Sr<sub>3</sub>As<sub>4</sub> (Fdd2), (010) facet, 4.4 Å thick film
functional: HSE06@PBE
electron affinity (EA): 2.10 eV

WMoTe<sub>4</sub> (Cm), nanosheet, N = 2 layers
functional: rVV10
energy of cleavage: 0.46 J m⁻²

In<sub>2</sub>GaAs<sub>2</sub>Sb (Imm2), (100) facet, 8.8 Å thick film
functional: GGA-PBE
nearest-neighbor distance averaged over all atoms: 2.585 Å
vertical distance between the film's topmost and bottommost nuclei: 7.326 Å
smallest interatomic separation: 2.469 Å

Ga<sub>4</sub>SeS<sub>3</sub> (Cm), nanosheet, 1-layer-thick film
functional: r2SCAN+D3(BJ)
nearest-neighbor distance averaged over all atoms: 2.348 Å
thickness between the outermost atoms: 4.703 Å
lattice parameter a: 3.630 Å
cell length b: 6.280 Å

SnSi (F-43m)
functional: DFT-LDA
calculated band gap E<sub>g</sub>: 0.51 eV

LiNbO3-type lithium tantalate, (11-20) facet, 5.2 Å thick film
functional: GGA-PBE
nearest-neighbor distance averaged over all atoms: 1.874 Å
vertical distance between the film's topmost and bottommost nuclei: 4.910 Å
smallest interatomic separation: 1.817 Å

Hf<sub>2</sub>ZrS<sub>2</sub>Se<sub>4</sub> (Cm), nanosheet, N = 2 layers
functional: optB88-vdW
remark: doubtful
ionisation energy: 6.10 eV

Li<sub>2</sub>SiO<sub>3</sub> (lithium metasilicate) (Cmc2<sub>1</sub>), (110) facet, 13.7 Å thick film
functional: DFT-LDA
surface energy γ: 1.82 J m⁻²

double perovskite Cs2AgInF6 (Fm-3m)
functional: DFT-LDA
calculated band gap E<sub>g</sub>: 1.69 eV

ilmenite NaBiO3 (R-3), (11-20) surface, 8.4 Å film
functional: HSE
electron affinity (EA): 5.70 eV

Y2Sc2Ga3N7 (Imm2)
functional: GGA-PBEsol
D<sub>calc</sub>: 5.966 g/cc
nearest-neighbor distance averaged over all atoms: 2.166 Å
lattice parameter a: 3.157 Å
cell length b: 4.631 Å
c-axis length: 21.89 Å
mean nearest-neighbour (NN) distance of gallium for a coordination number of 6: 2.207 Å

Ti<sub>3</sub>CoPd<sub>2</sub>Ge<sub>3</sub> (Amm2)
functional: WC
calculated band gap E<sub>g</sub>: 0.00 eV

Ge<sub>2</sub>BiSb<sub>3</sub>Te<sub>8</sub> (Pm)
functional: r²SCAN
remark: doubtful: the gap is so narrow that the bands may be inverted
average electron effective mass: 0.14 m_0

BeCdSn<sub>2</sub>P<sub>4</sub> (I-4)
functional: r2SCAN+D3(BJ)
calculated band gap E<sub>g</sub>: 1.19 eV

3R-molybdenum diselenide, nanosheet, N = 3 layers
functional: HSE06@PBE
remark: doubtful
electron affinity (EA): 3.75 eV

ZrTiN (Pmn21), neutral N vacancy, 24-atom cell
functional: DFT-LDA
mean outward NN displacement Δr around the defect: 0.042 Å
maximum host-atom displacement Δr<sub>max</sub>: 0.100 Å